| formula | functional | energy relative to the R3m structure [meV/atom] |
|---|---|---|
| 3C-silicon carbide | PET-OMAD-S (machine-learned potential) | -1.25 |